Calculated properties

According to r2SCAN+rVV10, the band of the bend of CH bonded to two C and Hf (the 4th highest in wavenumber of 5 such; 2 modes per cell) at the reacting site after the step O-Hf(C5H5)(NMe2)(OH)* + H2O → O-Hf(C5H5)(OH)2* + HNMe2 (earlier: HfCp(NMe2)3 binds at O-H and loses NMe2 as HNMe2, then H2O replaces the grafted group's NMe2 with OH, releasing HNMe2) on α-cristobalite SiO2(101) slab bearing 4.9 single silanols (≡Si-OH) per square nanometer of surface (slab model with a cell area of 1.6 nm²) (remark: such values missed their lab check in r2SCAN+rVV10; the product may have lower forms) has an ω_harm (intensity-weighted mean) of 912 1/cm and a harmonic frequency ω of the deuterated analog (D for H) of 737 1/cm. At the DFT-PBEsol level, the band of the C-H stretch of CH bonded to two C and O (one mode per cell) at the reacting site after the step AlMe2(OiPr) → AlMe(OiPr)* + Me* on bare Ru(0001) (1.0 nm² cell) (remark: such values missed their lab check in r2SCAN+rVV10; the product may have lower forms) shows a harmonic normal-mode frequency of 2767 1/cm. According to rev-vdW-DF2, the band of the Mo-O stretch of O bonded to Mo (one mode per cell) at the reacting site after the step O-H* + MoF6 → O-MoF5* + HF on hydroxylated (-111) surface of monoclinic HfO2 with 2.3 terminal OH/nm² and 2.3 bridging OH/nm² (slab model with a cell area of 1.3 nm²) (remark: such values missed their lab check in r2SCAN+rVV10; other bonds also changed, which the equation doesn't show; the product may have lower forms) has a harmonic normal-mode frequency of 975 1/cm. At the rev-vdW-DF2 level, the band of the O-H stretch of weakly hydrogen-bonded OH bonded to Ga and In (one mode per cell) at the reacting site after the step O-Si(SiCl3)Cl2* + H2O → O-Si(SiCl3)Cl(OH)* + HCl (earlier: Si2Cl6 binds at O-H and loses Cl as HCl; SiCl3 = trichlorosilyl) on amorphous InGaZnO4 surface model (OH coverage = 6.9 nm⁻²) (slab model with a cell area of 1.2 nm²) (remark: such values missed their lab check in r2SCAN+rVV10; one small patch, and a learned potential made the glass; the product may have lower forms) shows a harmonic normal-mode frequency of 3573 1/cm. According to rev-vdW-DF2, the band of the symmetric C-H stretch of CH3 bonded to Si (2 modes per cell) at the reacting site after the step O-H* + O-SiMe2(NMe2)* → (O)2SiMe2* + HNMe2 (earlier: SiMe2(NMe2)2 binds at O-H and loses NMe2 as HNMe2) on hydroxylated (0001) surface of α-Al2O3 at a bridging OH coverage of 15.3 nm⁻² (slab model with a cell area of 1.4 nm²) (remark: such values missed their lab check in r2SCAN+rVV10; the product may have lower forms) has an ω_harm (intensity-weighted mean) of 2932 1/cm. At the DFT-PBEsol level, the band of the scissor of NH2 bonded to Si (3 modes per cell) at the reacting site after the step N-H* + HfBr4 → N-HfBr3* + HBr on β-Si3N4(0001) with 6.0 NH2/nm² and 6.0 NH/nm² (slab model with a cell area of 1.5 nm²) (remark: such values missed their lab check in r2SCAN+rVV10; the product may have lower forms) shows an ω_harm (intensity-weighted mean) of 1494 1/cm. According to r2SCAN+rVV10, the band of the umbrella of CH3 bonded to C (mixed with the wag of CH2 bonded to C and N; 7 modes per cell) at the reacting site after the step Si-H* + Hf(NEt2)4 → Si-Hf(NEt2)3* + HNEt2 on Si(100)-(2×1), with one H on each dimer atom (1.2 nm² cell) (remark: the product may have lower forms) has an ω_harm (intensity-weighted mean) of 1380 1/cm and a harmonic frequency ω of the deuterated analog (D for H) of 1128 1/cm.